Cs$_{2}$VW$_{3}$O$_{12}$ (space group R$\bar{3}$m) by r2SCAN+U => effective density of valence states at 300 K 5.9e+19 per cm³, distance to the next valence band of its spin 1.69 eV, distance to the valence top of the other spin 1.77 eV
BaCuAuP (space group P4/nmm) by r2SCAN => plasma frequency 4.14 eV, rms Fermi velocity 5.81 ×10⁵ m/s, resistivity times mean free path 20.3 ×10⁻¹⁶ Ω m², lowest plasma frequency 0.87 eV, highest plasma frequency 5.03 eV, resistivity times mean free path along best axis 13.9 ×10⁻¹⁶ Ω m²
YMg$_{5}$Ir (space group Cmcm), recoil-free γ-ray resonance absorption by iridium-193 by r2SCAN => isomer shift against Ir metal (Ir) 1.41 mm/s
Ca$_{5}$PdAg$_{2}$ (space group Pbam) by r2SCAN => resistivity times mean free path along worst axis 33.8 ×10⁻¹⁶ Ω m²
Fe$_{3}$Pd$_{12}$Zn (space group P4/mmm) by r2SCAN => mean Bader basin volume (Fe) 10.7 Å³, mean Bader basin volume (Pd) 15.6 Å³, mean Bader basin volume (Zn) 11.3 Å³
FeAu3O6 (space group C2/m) by r2SCAN+U => electrons per atom (filled shells, Fe 3d) 5.6, band centre from the valence band top (filled shells, Fe 3d) -6.29 eV, electrons per atom (filled shells, Au 5d) 8.8, band centre from the valence band top (filled shells, Au 5d) -4.33 eV, electrons per atom (filled shells, O 2p) 5.0, band centre from the valence band top (filled shells, O 2p) -3.74 eV
Cs$_{2}$LiP (space group Cmcm) by HSE06 => calculated least direct gap 1.78 eV, calculated band gap with spin-orbit coupling 1.78 eV
Sc5CuGa4 (space group P4/mmm) by r2SCAN => shear modulus 39.8 GPa, Young's modulus 103 GPa, Poisson ratio 0.30, density 5.14 g/cm³, hydrostatic bulk modulus 86.1 GPa, universal anisotropy index 3.8
TlYGeS$_{4}$ (space group P2$_{1}$/m) by r2SCAN+rVV10 => electrons per atom (filled shells, Tl 6s) 1.9, band centre from the valence band top (filled shells, Tl 6s) -3.83 eV, electrons per atom (filled shells, Tl 6p) 0.8, electrons per atom (filled shells, Y 4d) 1.7, electrons per atom (filled shells, Ge 4s) 1.1, band centre from the valence band top (filled shells, Ge 4s) -10.03 eV
LaZrP2 (space group R-3m) by r2SCAN => mean Bader basin volume (La) 21.4 Å³, mean Bader basin volume (Zr) 14.3 Å³, mean Bader basin volume (P) 27.1 Å³
CsLiZnS$_{2}$ (space group I$\bar{4}$m2) by r2SCAN => hole mass (in the ab plane) 1.6 m_e, hole mass (along c) 3.7 m_e
K$_{3}$MgIn$_{3}$Cl$_{8}$ (space group R$\bar{3}$m) by r2SCAN+rVV10 => mean Bader charge (K) 0.85 e, mean Bader charge (Mg) 1.74 e, mean Bader charge (In) 0.78 e, mean Bader charge (Cl) -0.83 e
Fr3H2Cl (space group P-3m1) by r2SCAN+rVV10 => distance to the next valence band 0.49 eV
MgPtSn$_{2}$ (space group Cmcm) by r2SCAN => volume 21.4 Å³/atom
RbLi2PuCl6 (space group R-3) by r2SCAN+rVV10 => energy above hull 60 meV/atom, cohesive energy 3.84 eV/atom, density 3.14 g/cm³, formation energy with spin-orbit coupling -2.270 eV/atom
BaMg$_{2}$GaGe (space group I4mm) by r2SCAN => permittivity at 633 nm (ε1) -0.42, permittivity at 633 nm (ε2) 17
Ba$_{2}$SrAg$_{3}$O$_{6}$ (space group P4/mmm) by r2SCAN => electrons per atom (filled shells, Ag 4d) 9.3, band centre from the Fermi level (filled shells, Ag 4d) -3.79 eV, electrons per atom (filled shells, Ba 5p) 5.9, band centre from the Fermi level (filled shells, Ba 5p) -11.41 eV, electrons per atom (filled shells, O 2p) 5.2, band centre from the Fermi level (filled shells, O 2p) -2.14 eV
Mg$_{2}$Pd$_{6}$B (space group Fm$\bar{3}$m) by r2SCAN => bulk modulus 152 GPa
ordered MnTe$_{0.75}$Se$_{0.25}$ (space group P$\bar{6}$m2) by r2SCAN => largest spin moment within a sphere 4.36 μB, mean spin splitting in the top 1 eV of filled states 0.093 eV, mean spin splitting in the bottom 1 eV of empty states 0.021 eV, best other order less best altermagnet 26 meV per magnetic atom
CaLaMg$_{2}$Ni (space group P4/mmm) by r2SCAN => plasma frequency 3.42 eV, rms Fermi velocity 4.99 ×10⁵ m/s, resistivity times mean free path 21.8 ×10⁻¹⁶ Ω m², lowest plasma frequency 2.90 eV, highest plasma frequency 4.27 eV, resistivity times mean free path along best axis 14.2 ×10⁻¹⁶ Ω m²
Tl$_{2}$GeSe$_{3}$ (space group P$\bar{1}$) by r2SCAN+rVV10 => field gradient Vzz (Ge) -5.72 ×10²¹ V/m², field gradient's asymmetry (Ge) 0.89, quadrupole coupling size (Ge) 27.1 MHz, highest NQR line (Ge) 4.22 MHz
Co$_{5}$Ni (space group P$\bar{6}$2m) by r2SCAN => electrons per atom (filled shells, Co 3d) 7.8, band centre from the Fermi level (filled shells, Co 3d) -2.73 eV, electrons per atom (filled shells, Ni 3d) 8.8, band centre from the Fermi level (filled shells, Ni 3d) -2.41 eV
Ni$_{14}$IrZn (space group Amm2) by r2SCAN => site moments (Ir) 0.48 μB, site moments (Zn) -0.03 μB
YMgSn (space group I4/mmm) by r2SCAN => colour CIELAB (L*) 74, colour CIELAB (a*) -2, colour CIELAB (b*) 3, colour CIELAB (C*) 4
Cs2AgF5 (space group P4/mmm) by r2SCAN => volume 22.4 Å³/atom
SrCaPd2Sn4 (space group Amm2) by r2SCAN => field gradient Vzz (Sr) -3.27 ×10²¹ V/m², field gradient's asymmetry (Sr) 0.90, quadrupole coupling size (Sr) 24.1 MHz, highest NQR line (Sr) 3.74 MHz, field gradient Vzz (Ca) -1.29 ×10²¹ V/m², field gradient's asymmetry (Ca) 0.66
Hf$_{2}$ZrSnN (space group Cmcm) by r2SCAN => elastic constant (C11) 205 GPa, elastic constant (C12) 128 GPa, elastic constant (C13) 150 GPa, elastic constant (C22) 192 GPa, elastic constant (C23) 105 GPa, elastic constant (C33) 241 GPa
SrPt$_{3}$Cu$_{2}$ (space group P6/mmm) by r2SCAN => permittivity at 633 nm (ε1) -6.4, permittivity at 633 nm (ε2) 26
Mg$_{3}$Ga$_{4}$ (space group Immm) by r2SCAN => width of hyperbolic range 0.00 eV, mean interband ε2 from 800 to 2500 nm 67
BaAcPd$_{2}$P$_{2}$ (space group P$\bar{3}$m1) by r2SCAN => mean interband ε2 from 800 to 2500 nm 9.9
Sr$_{3}$Au$_{3}$In$_{8}$ (space group Immm) by r2SCAN => mean Bader charge (Sr) 1.39 e, mean Bader charge (Au) -1.06 e, mean Bader charge (In) -0.12 e
Ba$_{2}$CuMn(P$_{2}$O$_{7}$)$_{2}$ (space group P1) by r2SCAN+U => elastic constant (C44) 29.5 GPa, elastic constant (C55) 24.7 GPa, elastic constant (C66) 20.9 GPa, elastic constant (C14) -2.7 GPa, elastic constant (C15) 0.6 GPa, elastic constant (C16) 8.7 GPa